Simulation summary

| Compound | Symmetry | Functional | Remark | Result |
|---|---|---|---|---|
| Tl2AgRhH6 | P-3m1 | evGW0@r2SCAN | - | calculated bandgap energy 2.7 eV |
| LiMgPdSn-type CrFeCoGe | - | MGGAC | doubtful | near-Fermi-level density of states (DOS, window half-width ≈ 0.2 eV) 0.583 states/eV per atom; average vF 2.824 10⁵ m/s; spin polarization P close to the Fermi level 47.13 %; highest spin magnetic moment among all atomic sites 2.859 Bohr magnetons |